## TaPO5 (space group P4/nmm)
r²SCAN results
bulk modulus: 150 GPa

## BiSbTe₃ (space group Pmn2₁), 2D form, thickness 1 layer
HSE06+D3 results
electron affinity: 4.0 eV

## CdVO3 (space group Pnma)
PBEsol+DMFT results
largest lasting moment of a d shell in the paramagnet: 0.997 μB
largest instantaneous moment of a d shell: 1.584 μB

## Fe₅NiPdPt₃ (space group P4mm)
SevenNet-l3i5 (machine-learned potential) results
bulk modulus: 180 GPa

## Cd4ZnSTe4 (space group R3m)
Stillinger-Weber (force field) results
elastic constant C44: 19.79 GPa
Poisson's ratio (Hill average): 0.297
longitudinal speed of sound in a polycrystal: 3.701 km/s
transverse speed of sound in a polycrystal: 1.987 km/s
elastic Debye temperature: 210.6 K

## Pt2Pd4B (space group Fddd), neutral B vacancy, 28-atom cell
PBEsol results
density of states within about 0.4 eV of the Fermi level: 1.169 states/eV per atom

## AlSiTa₄ (space group I422)
HSE12s results
theoretical band gap: 0.0 eV

## C₃Hf₂Nb (space group P3̄m1), (101̄0) facet, 11.1-Å-thick slab
vdW-DF3-opt2 results
work function: 4.0 eV

## BeCl₄Cu₂ (space group I4̄2m), neutral Be-on-Cu antisite defect, 35-atom cell, chemical potentials of the pure elements
PBEsol results
formation energy: 1.0 eV

## Ir₂Mo (space group I4₁/amd)
r²SCAN+SOC results
remark: doubtful: it includes the strain energy of another functional's geometry
formation energy: -0.3 eV per atom

## BaIr₂Sn₂ (space group I4/mmm), neutral vacancy on the Sn sublattice, periodic cell with 25 atoms
MS-B86bl results
density of states within about 0.4 eV of the Fermi level: 0.533 states/eV per atom

## Mg2RhAu (space group Fm-3m), neutral Au vacancy, 32-atom cell, from the pure elements
MACE-MPA-0 (machine-learned potential) results
formation energy: 1.4 eV

## Cd3SSeTe (space group Imm2)
PBEsol results
remark: doubtful: it relaxed to a cell whose proportions differ from the given one's by over 8%
volume: 29 Å³ per atom

## kesterite-type CZTSe, Na dopant on a Sn site, 1 out of 4
r²SCAN results
lattice constant a: 5.693 Å
lattice constant c: 11.44 Å
mean distance from the doped site to its 4 nearest neighbours: 2.725 Å
change in volume per atom: 0.288 %

## GaIr₄MoRh₂ (space group P4/mmm)
HSE06 results
formation energy: -0.4 eV per atom

## AgMo₅ (space group C2/m), (100) facet, 7.7-Å-thick slab
r²SCAN+SOC results
surface energy: 2.7 J/m²

## PtS₃SnTe (space group Cm), P dopant on a Te site (site 1 of 2), 1 out of 4
rVV10 results
density of states within about 0.4 eV of the Fermi level: 0.285 states/eV per atom

## Fe₃LaTa₂ (space group P4/mmm), (110) facet, 10.7-Å-thick slab
r²SCAN results
work function: 3.5 eV

## Bi₂InSr (space group P4/mmm), neutral native In interstitial, periodic cell with 32 atoms
PBEsol results
density of states within about 0.4 eV of the Fermi level: 0.456 states/eV per atom

## Cu₈P (space group I4/mmm), (100) facet, 3.8-Å-thick slab
PBEsol results
work function: 4.3 eV

## CaGeO3 perovskite (space group Pnma), Bi substituting for Ge, 1 in 8
r²SCAN+D3(BJ)-ATM results
net spin moment of the cell: 1 μB
largest spin moment on one atom: 0.162 μB

## Hf₂N₄TiZr (space group P3m1), (112̄0) facet, 6.2-Å-thick slab
PET-OMAD-S (machine-learned potential) results
surface energy: 2.5 J/m²

## Mo₅Ta (space group P3̄m1)
EAM (force field) results
elastic constant C44: 117.0 GPa
Poisson's ratio (Hill average): 0.307
longitudinal speed of sound in a polycrystal: 5.980 km/s
transverse speed of sound in a polycrystal: 3.153 km/s
elastic Debye temperature: 417.1 K

## AgBa₂Sr (space group Pnma)
r²SCAN+rVV10 results
volume: 46 Å³ per atom